the reaction Si2H6* → 2 SiH3* on Si-terminated NiSi2(111) precovered with 7.8 CO per nm², 1.15 nm² cell by optB88-vdW//rev-vdW-DF2 (remark: the same calculation in rev-vdW-DF2 missed its lab check on clean surfaces' barriers; the surface itself rearranges; the layer rearranges into a lower form than its reference; the layer has a lower arrangement that the search missed; counts from the reactant's rearranged layer; the top may be too high, as its layer is in a higher form than the reactant's; the layer is metastable) → activation barrier from the adsorbed reactant 1.43 eV
a-InGaO (In:Ga = 1:5), In atom (neighbours O at 2.06, 2.13 and 2.19 Å; nearest metal Ga at 3.12 Å; 2.06 Å from the defect) with the most spin in its sphere at an O vacancy (charge +1; the missing O was bonded to 1 In and 2 Ga; nearest metals In at 2.1 Å, Ga at 2.2 Å, Ga at 2.4 Å, Ga at 2.8 Å and Ga at 2.8 Å) by LAK on r2SCAN geometries (remark: a learned potential made the glass; this form is never the stable one in HSE06) → net s spin on the atom (in its PAW sphere) 0.218 electrons, net p spin on the atom (in its PAW sphere) 0.082 electrons, net d spin on the atom (in its PAW sphere) 0.000 electrons
reaction 2 ZrCp2Cl2(g) + 6 H2(g) + 2 SiH4(g) → ZrSi2(s) + ZrCl4(g) + 10 C2H4(g) by rev-vdW-DF2 (remark: this method missed its lab check, putting depositions too far uphill) → electronic reaction energy 2.52 eV, reaction free energy with each gas at 1 bar (200 °C) 1.53 eV, reaction free energy with each gas at 1 bar (300 °C) 1.10 eV, reaction free energy with each gas at 1 bar (400 °C) 0.69 eV
α-cristobalite SiO2(101) with 4.9 single silanols per nm², band of the symmetric Mo-Cl stretch of Cl bonded to Mo (mixed with the skeletal bend at Mo bonded to two Cl and three O; torsion of OH bonded to Si; one mode per cell) at the reacting site after the step O-MoOCl3* + H2O → O-MoOCl2(OH)* + HCl (earlier: MoOCl4 binds at O-H and loses Cl as HCl), 1.6 nm² cell by r2SCAN+rVV10 (remark: not checked against measurements; the product may have lower forms; less sure, as it couples to atoms that were held) → infrared intensity (per cell, field normal to the surface) 1.9 km/mol
fluorite CaF2, Mg interstitial migration, path: the lowest for long-range travel, charge +2 by DFT-PBEsol (remark: a rival form or path lies close; not checked against measurements) → migration volume (positive if pressure raises the barrier) 13.4 Å³, slope of the migration barrier with tensile biaxial strain in the (001) plane (minimum over orientations) -136 meV/%, slope of the migration barrier with tensile biaxial strain in the (001) plane (maximum over orientations) -87 meV/%, slope of the migration barrier with tensile strain under uniaxial stress along [110] (minimum over orientations) -65 meV/%, slope of the migration barrier with tensile strain under uniaxial stress along [110] (maximum over orientations) 20 meV/%
Ni(CO)4 on nickel-terminated δ-Ni2Si(100) (axes b < a < c) with a pre-existing chlorine coverage of 3.8 atoms per nm², A = 1.05 nm² by RPBE//rev-vdW-DF2 (remark: the same calculation in rev-vdW-DF2 missed its lab check on clean surfaces; the layer rearranges into a higher form than its reference, and a lower one may exist; it may split as it lands) → adsorption energy (negative if bound) -0.51 eV
hydrogen-passivated Si(100)-2×1 surface with a single H on every dimer atom, C atom (in C9H17N2Zr; bonded to 3 H and N; one of 4 alike) of the adsorbed product of the step Si-H* + ZrCp(NMe2)3 → Si-Zr(C5H5)(NMe2)2* + HNMe2, adsorption density 0.85 nm⁻² by r2SCAN on r2SCAN+rVV10 geometries (remark: the product may have lower forms) → Bader charge of C (ground state) 0.37 e, Bader charge of C (with the core hole, counting its charge) -0.75 e, adsorbate's gain of Bader electrons with the core hole (which overstates the charge transfer) 0.15, range of the initial-state C 1s shifts over the like atoms (highest less lowest) 0.41 eV
•N≡Ga3 dangling bond with an added F, near the interface of SiO2 on polar-face Al0.25Ga0.75N, 1.1 Å into the Al0.25Ga0.75N from its (000-1) nitrogen-face interface with SiO2 (interface 2) by DFT-HSE06 (remark: one site in one model; the site was built around H, so may be tight; a lower structure may be missing; the passivant doesn't stay bonded at the defect; the defect moves or rebonds away from this site; not checked against measurements) → binding energy (positive if bound) relative to interstitial F 4.8 Å into the Al0.25Ga0.75N (Fermi level at mid-gap of Al0.25Ga0.75N) 1.09 eV, binding energy (positive if bound) relative to interstitial F 4.8 Å into the Al0.25Ga0.75N (Fermi level at the CBM of Al0.25Ga0.75N) 0.65 eV
cyclic C(CHCH3)CHCHCHCH adsorbed on the Rh(100) surface by RPBE//rev-vdW-DF2 (remark: the same calculation in rev-vdW-DF2 missed its lab check) → adsorption energy (negative if bound) -2.09 eV, formation energy (against CH4(g) and H2(g)) 6.94 eV
substitutional tungsten (W_Zn) with additional hydrogen near the a-HfO2/a-InGaZn4O7 heterointerface, in the amorphous InGaZn4O7, 2.7 Å away from interface 1 by DFT-r2SCAN (remark: one site in one model; includes a wider rearrangement of the stack; an unsure charge correction; its depth differs with its charge; not checked against measurements) → binding energy (positive if bound) relative to a free H atom (charge +4 before and after) 2.25 eV, binding energy (positive if bound) relative to a free H atom (Fermi level at the VBM of amorphous InGaZn4O7) 3.94 eV, binding energy (positive if bound) relative to a free H atom (Fermi level at mid-gap of amorphous InGaZn4O7) 3.28 eV, binding energy (positive if bound) relative to a free H atom (Fermi level at the CBM of amorphous InGaZn4O7) 2.62 eV
saddle point for the gas-phase ReF6 + TiCl4 → ReClF5 + TiCl3F ligand-exchange reaction, doublet manifold, reaction step 1 of 2 by ωB97X-D3(BJ) → Re-F distance (bond that the reaction breaks) 1.91 Å, Re-F Mayer bond order (bond that the reaction breaks) 0.74, Ti-Cl distance (bond that the reaction breaks) 2.25 Å, Ti-Cl Mayer bond order (bond that the reaction breaks) 0.90, Re-Cl distance (bond that the reaction forms) 2.97 Å, Re-Cl Mayer bond order (bond that the reaction forms) 0.28
monoclinic HfO2 (P21/c), La on Hf's site next to Y on Hf's site, charge -1, spin 1/2, about C1 symmetry, nucleus: Hf with 7 O at 2.01 to 2.33 Å, 2.06 Å from the atom with the most spin by PBEsol on HSE06 geometries (remark: this charge is never the stable one; the isotropic part lacks core polarization) → isotropic ¹⁷⁷Hf hyperfine coupling a -16.4 MHz, axial ¹⁷⁷Hf hyperfine coupling b (A∥ = a + 2b) -1.01 MHz
alpha-Al2O3, Hf atom occupying an Al lattice site paired with the O self-interstitial (Hf_Al–O_i), charge +2, spin 1/2, about C1 symmetry, nucleus: O with 1 O at 1.35 Å and 3 Al at 1.90 to 2.14 Å, 1.35 Å from the atom with the most spin by r2SCAN on HSE06 geometries (remark: in a test radical the isotropic part was over 25% off the all-electron value) → isotropic ¹⁷O hyperfine coupling a -19.7 MHz, axial ¹⁷O hyperfine coupling b (A∥ = a + 2b) -27.7 MHz
Ca-doped InP (F-43m, 6.1×10²⁰ cm⁻³, 3.12% of In sites substituted), neutral dopant repeated periodically, cell clamped at the dopant-free r2SCAN+rVV10 lattice, SO coupling ignored by TASK on r2SCAN geometries (remark: the same calculation in HSE06 missed its lab check) → theoretical change in the band gap (undoped host with as many holes in jellium) 0.015 eV, rise of the absorption edge (undoped host with as many holes in jellium) 0.343 eV, optical effective mass (undoped host with as many holes in jellium) 0.500 m_e, unscreened plasma energy (undoped host with as many holes in jellium) 1.30 eV
ZB AlN containing 25% magnesium and 25% hafnium (cation basis), unstressed, disorder represented by a single Al24Mg12Hf12N48 quasirandom cell by DFT (LDA) (remark: not checked against measurements) → energy relative to the wurtzite phase 40.5 meV per formula unit
fluorinated bixbyite In2O3(111), with 10.1 F per nm², recoil ejection of O from the surface, kick along the outward normal to the O atom, which has 4 O-In bonds to the surface and lies 2.36 Å below the highest atom, 1.78 nm² cell at 0 K by DFT-r2SCAN (remark: not checked against measurements) → frozen-atom removal energy (to take neutral O far away with every atom frozen) 6.87 eV
a-InZnO (In:Zn = 1:2), Zn atom (bonded to 4 O; 2.50 Å from the defect) at interstitial H (charge -1; as H on metal; nearest metals Zn at 1.6 Å, Zn at 1.8 Å, Zn at 2.5 Å, In at 2.9 Å and Zn at 3.3 Å) by DFT-r2SCAN (remark: such values missed their lab check; a learned potential made the glass; usually not the lowest form at this charge) → quadrupole coupling C_Q of ⁶⁷Zn 22.6 MHz, field-gradient asymmetry η 0.79
dissociation of adsorbed NH into adsorbed H and N on Si-terminated HfSi(210), lattice axes ordered b < c < a by rev-vdW-DF2 (remark: not checked against measurements) → reaction energy (each species adsorbed separately) 0.38 eV
clean 2×1-reconstructed Si0.75Ge0.25(001) surface, band of the wag of PH2 bonded to Si (one mode per cell) at the reacting site after the step PH3(g) → PH2* + H* (at the two atoms of one dimer (bare Si and bare Si)), simulation cell of 2.4 nm² by rev-vdW-DF2 (remark: the product may have lower forms) → harmonic wavenumber 623 cm-1
encounter complex for gas-phase conversion of Sn(CH3)4 and AlCl3 into Sn(CH3)3Cl and Al(CH3)Cl2 by ligand exchange, multiplicity = 1 by ωB97M-V//ωB97X-D3(BJ) (remark: not checked against measurements) → enthalpy at 298 K relative to the separated reactants -44.9 kJ/mol
a-GaZnO (Ga:Zn = 5:1), Ga atom (bonded to 4 O at 1.80 to 1.89 Å), quenched, defect-free, sample ID 6 by r2SCAN with semicore states (remark: such values missed their lab check; a learned potential made the glass; the sign means little, as η is near 1) → quadrupole coupling C_Q of ⁷¹Ga -16.7 MHz
aqueous oxidation of the Si-H bond of Si-H on the dimer of a nine-atom cage cut from Si(100) and capped with H (a cluster model of silicon) by peracetic acid, etchant conc. 1 M, single-step oxidation, 3 added explicit H₂O by PBE0-D3(BJ)/SMD//B3LYP-D4 (remark: this method missed its lab check) → Gibbs energy of the transition state relative to the separated reactants (Si-O forms, H-O forms, Si-H breaks, O-O breaks and H transfer, 25 °C) 116.4 kJ/mol
hexagonal La2O3, Bi atom occupying a La lattice site (Bi_La), spin state with total moment 0 μB for defect charge 0 and 1 μB for defect charge -1, metastable form of the defect at charge 0 by DFT-HSE06 (remark: one charge is never the lowest (negative U); the host also self-traps holes; such energies were too low in their lab check) → vertical emission energy if radiative (hole capture at charge -1) 2.57 eV
reaction acac* → CH3CCHC(CH3)O* + O* on Al/Cu-terminated θ-CuAl2(101), acac: acetylacetonate by r2SCAN+rVV10//rev-vdW-DF2 (remark: the same calculation in rev-vdW-DF2 missed its lab check) → activation barrier from the adsorbed reactant 0.46 eV
O2/GaN(0001), H on 3/4 of the outermost Ga atoms, coverage 0.95 per nm², reacted: O2H (with H from the surface, on Ga) by ωB97M-V//r2SCAN+rVV10 (remark: not checked against measurements; the slab has an unscreened polarization field; other products may be lower) → reactive adsorption energy from the gas (negative if exothermic) -2.52 eV
amorphous SiOCN with 11% H (modelled as Si40O40N18C10H14), reaction Si-O + CH3OH → Si-OCH3 + H-O of one molecule with one Si-O bond, at one 1.6 Å bond picked as typical, with the attacked Si bonded to 3 O and 1 C, and the leaving O to 2 Si at an angle of 120° to the bond, at the transition state by r2SCAN+rVV10 (remark: the glass is a bond-switching model; the attacked bond doesn't fully break; a higher saddle may lie on the way) → Bader charge of the attacked Si 3.13 e, Bader charge of the leaving O -1.53 e, Bader charge of the molecule's O -1.34 e, Bader charge of the transferred H 0.66 e
amorphous In-Ga-Zn-O (In:Ga:Zn = 2:1:3), O atom (bonded to 1 In and 3 Zn; 3.89 Å from the defect) at an O vacancy (charge 0; the missing O was bonded to 1 In, 1 Ga and 1 Zn; nearest metals Ga at 1.7 Å, Zn at 1.7 Å, In at 2.2 Å, In at 3.0 Å and Zn at 3.3 Å) by DFT-r2SCAN (remark: not checked against measurements; a learned potential made the glass; with the core hole its sign may differ) → initial-state O 1s binding-energy shift (relative to its element's mean in the defect-free film) 0.12 eV, initial-state O 1s binding-energy shift (relative to the same atom without the defect) 0.06 eV
*RuOF4 → *RuOF3 + *F on Ru(0001) predosed with fluorine to 11.8 atoms nm⁻², A = 1.02 nm² by harmonic transition-state theory on RPBE//rev-vdW-DF2 (remark: may be too fast, as any rise to the separated fragments isn't counted) → log10 of the reaction probability per collision from the gas (300 °C, if the layer doesn't block it) -37.3
the aqueous cleavage of the Ge-N bond of Ge(OH)3-NHGeH3 (a cluster model of germanium oxynitride) by H2O2 (keeping its O-O bond), 3 further explicit waters, etchant at 1 mol/L, associative path by PBE0-D3(BJ)/SMD//B3LYP-D4 (remark: this method missed its lab check; the change with temperature is unreliable) → log10 of the Eyring rate per bond in s⁻¹ (80 °C, 1 mol/L of etchant) 3.8
amorphous In-Ga-Zn-O (In:Ga:Zn = 1:1:4), O atom (bonded to 1 In, 1 Ga and 1 Zn; 3.28 Å from the defect) at an O vacancy holding one H (charge -1; as H on metal; the missing O was bonded to 1 In and 3 Zn; nearest metals Zn at 1.7 Å, Zn at 1.9 Å, Zn at 2.0 Å, In at 2.4 Å and Zn at 3.6 Å) by HSE06 on r2SCAN geometries (remark: such values missed their lab check; a learned potential made the glass; it may ionize in a larger cell; metals trap two of the electrons, and in HSE06 such forms are almost never as stable as charge +1; includes a lasting rearrangement of the glass) → quadrupole coupling C_Q of ¹⁷O 4.10 MHz
GaP, Hf atom occupying a Ga lattice site (Hf_Ga), total spin moment of 0 μB in the +1 charge state and 1 μB in the 0 charge state by DFT-r2SCAN (remark: such values missed their lab check) → emission width at 0 K (electron capture at charge +1) 0.11 eV, emission width at 0 K (hole capture at charge 0) 0.11 eV
clean Al(111) + 4.8 F/nm², recoil ejection of F from the surface, outermost F atom with 1 F-Al bond to the surface, recoil along the outward surface normal, 0.83 nm² cell, 0 K by r2SCAN molecular dynamics (remark: this method missed its lab check on differences between elements' cohesive energies; from the kinematics of one elastic head-on hit from behind, so not a sputtering threshold) → minimum He ion energy to give the threshold recoil 13.9 eV, minimum Ne ion energy to give the threshold recoil 7.99 eV, minimum Ar ion energy to give the threshold recoil 9.13 eV, minimum Kr ion energy to give the threshold recoil 13.2 eV, minimum Xe ion energy to give the threshold recoil 18.1 eV, minimum electron energy to give the threshold recoil 65.0 keV